Q: What does HSE give for Ge on La's site in rhombohedral LaAlO3 (R-3c)?
A: The nearest-neighbour Ge–O distance, charge state +1 is 1.85 Å, the germanium displacement from the lattice site in the +1 charge state is 1.12 Å, the nearest-neighbour Ge–O distance, charge state -1 is 2.04 Å and the germanium displacement from the lattice site in the -1 charge state is 0.57 Å.

Task: estimate the rev-vdW-DF2 result for the Ge_Si defect 5.4 Å beneath the Sc-terminated (010) surface of ScSi (setting with b > a > c) (remark: this method missed its lab check on pure metals; run without spin, though it may be magnetic).
Answer: formation energy of substitutional Ge on the Si site (referenced to the elemental solids) 0.02 eV

Task: estimate the HSE06 on r²SCAN+rVV10 geometries result for a rutile (101) TiO2/GeO2 SL (alternating 1 and 3 cation planes, zero stress) (remark: not checked against measurements).
Answer: total energy referenced to 0.25 rutile-phase TiO2 plus 0.75 rutile-phase GeO2 67.1 meV per formula unit

Task: estimate the DD-PBE0 on HSE06 geometries result for the point defect Cu_Ga in 3C-GaP (charge 0, spin 1, about C3v symmetry, nucleus: Ga with 4 P at 2.34 to 2.37 Å, 3.8 Å from the atom with the most spin, mean of 3 alike) (remark: sensitive to the k-mesh; rough, as it's sensitive to the k-mesh; the isotropic part lacks core polarization).
Answer: gallium-69 contact hyperfine constant 3.19 MHz and Ga-69 dipolar hyperfine constant A_dip (A∥ = A_iso + 2A_dip) 2.52 MHz

Task: estimate the r²SCAN result for the point defect Ar_i in Ti2N (titanium nitride) (No. 136) (other low-energy Ar position, 8 Ti + 4 N coordination, distance to nearest ideal Ti site 1.93 Å).
Answer: QTAIM atomic charge q(Ar) -0.39 e and Bader atomic volume of argon 14.3 Å^3

Q: What does r²SCAN+rVV10//rev-vdW-DF2 give for scission of surface-bound CH2C(O)CHCO into surface-bound CH2C(CH)O and CO on Pt(111) (remark: not checked against measurements)?
A: The surface reaction energy ΔE, each adsorbate in its own cell is -0.47 eV.

Q: What does G0W0@ωB97X-D3(BJ)//ωB97X-D3(BJ) give for gaseous GaCl2(OH2) (name: aquadichlorogallium) (remark: not checked against measurements)?
A: The binding energy of occupied level 13 counted down from the HOMO, degenerate levels counted once is 20.8 eV, the binding energy of occupied level 14 counted down from the HOMO, degenerate levels counted once is 24.4 eV, the binding energy of occupied level 15 counted down from the HOMO, degenerate levels counted once is 24.8 eV, the binding energy of occupied level 16 counted down from the HOMO, degenerate levels counted once is 27.1 eV, the binding energy of occupied level 17 counted down from the HOMO, degenerate levels counted once is 27.1 eV and the binding energy of occupied level 18 counted down from the HOMO, degenerate levels counted once is 34.4 eV.

Q: What does HSE give for the Ge_Si–Zn_Si complex in c-Si (net magnetization 1 μB (q = -1), 0 μB (q = -2))?
A: The E(−/2−) - E_VBM is 0.68 eV and the E_CBM - E(−/2−) is 0.45 eV.

Q: What does RPBE on rescaled rev-vdW-DF2 geometries give for Sb substituting for one Ru atom at a depth of 2.3 Å in Ru(10-11) (remark: the same calculation in rev-vdW-DF2 missed its lab check on pure metals)?
A: The ΔE_sub (Sb from SbH3(g) − 3/2 H2(g), Ru to Ru(s)) is 0.12 eV and the impurity segregation energy, E(this site) − E(same site type 4.4 Å deep) is 0.23 eV.

Q: What does HSE give for the Si_C–V_C complex in 4H-SiC (both defects at cubic (k) sites of the C sublattice, net magnetic moment 0 μB when the charge is +2 and 1 μB when it is +1) (remark: such barriers missed their lab check, and real ones can be far lower)?
A: The Marcus barrier height for electron trapping at the defect with charge +2 is 0.87 eV, the classical hole trapping barrier from configuration-coordinate potential energy curves, defect charge +1 before capture is 0.26 eV and the ΔE_b for h⁺ capture (Marcus), initial charge state +1 is 0.21 eV.

Q: What does r²SCAN+rVV10 give for a single Ir adatom on bare InP(110) (remark: this method missed its lab check on barriers; the adatom is metastable, as it's lower once it enters or rearranges the surface; it may sink or react before it hops; it lies within the top layers, so is no ordinary adatom)?
A: The ΔE_hop, second easiest direction is 0.941 eV.

Q: What does r²SCAN+rVV10 give for planar-constrained hexagonal h-GaN with 16.7% of the cations replaced by In (lattice-matched in plane to wurtzite (0001), biaxially strained by -1%, one SQS supercell (Ga40In8N48))?
A: The cell volume normalised by the number of cation sites is 23.66 Å^3, the c/a axial ratio is 1.662 and the mean in-plane stress (tensile positive) is -20.8 GPa.

Task: estimate the BEEF-vdW on rescaled rev-vdW-DF2 geometries result for a single Ti_Al defect 2.9 Å beneath the Al-terminated NiAl(100) surface (remark: the same calculation in rev-vdW-DF2 missed its lab check on pure metals; the clean slab may be magnetic).
Answer: formation energy of substitutional Ti on the Al site (referenced to the elemental solids) 0.40 eV

Q: What does HSE06 ΔSCF give for an O atom (bonded to 2 Si at 1.61 to 1.64 Å with an angle of 128°; 3.8 Å from the defect's centre; 0.9 Å into the amorphous SiO2 from the Si0.75Ge0.25/SiO2 interface at the channel's upper face) at P on Si's site with added H (charge 0; 1.9 Å into the Si0.75Ge0.25 from the Si0.75Ge0.25/SiO2 interface at the channel's upper face) in a stack of Si0.75Ge0.25(001) channel strained to Si with HfO2/SiO2 as gate dielectric (remark: atoms' shifts narrowly missed their lab check; one small model of the interface; the alloy is an ordered stand-in)?
A: The O 1s CLS vs. the same atom with the defect absent is -0.17 eV.

Q: What does RPBE//rev-vdW-DF2 give for SiFI* dissociation to SiI* + F* on the Ti5Si3(0001) surface exposing both Si and Ti (remark: not checked against measurements; the program warned about an electronic state)?
A: The surface reaction energy ΔE, each adsorbate in its own cell is -0.59 eV.

Q: What does harmonic transition-state theory on RPBE//rev-vdW-DF2 give for the reaction Rh(MeCp)(chd)* → Rh(MeCp)* + chd* on Rh(111) precovered with 10.2 H per nm² (1.57 nm² cell, chd: 1,3-cyclohexadiene) (remark: the saddle is mainly another motion than the bond's breaking; may be too fast, as any rise to the separated fragments isn't counted; the reactant is unbound in this method, so this means little)?
A: The log10(k_f/s⁻¹) at 200 °C is -3.0, the log10(k_f/s⁻¹) at 300 °C is -0.3 and the log10(k_f/s⁻¹) at 400 °C is 1.6.